DFT results

[RPBE//r2SCAN+rVV10] a-SiO2 with a surface Si-CH3 concentration of 4.1 × 10¹⁴ cm⁻², etch step (*O)2Si(CH3)2 + HF(g) + H2O(g) → (*O)2SiF(CH3) + CH4(g) + H2O(g) (HF replacing CH3, with H2O as the proton's relay), Si site, starting coordination 2 O (1.64, 1.65 Å) + 2 C (1.84, 1.85 Å), rupture of the 1.85 Å bond, lateral cell area 1.45 nm² (remark: not checked against measurements; a better way to the gas may need less; may include the release of crowding strain; one patch of a glass that a learned potential made; one site of one small amorphous model): total desorption energy of the two gaseous products = -0.17 eV